At the HSE06 hybrid DFT level, RbO2 [C2/c, no. 15] shows a DOS near EF (about ±0.2 eV) of 0.467 states/eV per atom. At the HSEsol level, the (110) surface of Fe4Pd4Ni [I4/mmm] (11.4 Å film) (remark: doubtful: the cells may be in different spin or electronic states, so their differences needn't come from the stated change) shows a DOS near EF (about ±0.2 eV) of 0.327 states/eV per atom and a spin polarisation in the vicinity of the Fermi level of -29.55 %. At the AM05+SOC level, P substituting for Te in RhGeTe [Pbca] (1 in 8) (remark: doubtful: it includes the strain energy of another functional's geometry) shows a substitutional energy of 0.84 eV. According to DFT (PBEsol), the Ti3TaIn2 (11-20) surface [P-3m1, no. 164] (9.3 Å film) has an E_surf of 1.88 J/m². According to r2SCAN meta-GGA, the YInSe3 (010) surface [P2_1/m, no. 11] (6.2 Å film) has an EA of 3.45 eV. According to WC, a (110) slab of PdCd (about 11 Å thick) (remark: doubtful) has an E_vac − EF of 4.28 eV. According to OFR2, a lead atom occupying a nickel lattice site in PdNiGe [P4/nmm, no. 129] (1 in 8) (remark: doubtful: it includes the strain energy of another functional's geometry) has a substitutional energy of 4.36 eV. According to rev-vdW-DF2, ScSnSbTe4 [Cm, no. 8] has a hole eff. mass (directional harmonic avg.) of 0.383 mₑ. At the HSE06 hybrid DFT level, the ScMnSi (001) surface [P4/nmm, no. 129] (13.3 Å film) shows a computed band-gap energy of 0.00 eV. According to HISS, the (110) surface of Ti5NiGa4 [P4/mmm] (5.9 Å film) has an E_vac − EF of 4.27 eV. At the HSEsol level, a neutral cobalt-site vacancy (site 2 of 2) in Co3CuAl4 [P4/mmm, no. 123] (32-atom cell) shows a DOS near EF (about ±0.4 eV) of 0.234 states/eV per atom. At the DFT (PBEsol) level, N substituting for O (site 4 of 7) in Mg4Zn3O7 [Imm2] (2.86% N) shows a total spin moment ms of the cell of 1 Bohr magnetons and a maximum spin magnetic moment on a single atom of 0.321 Bohr magnetons.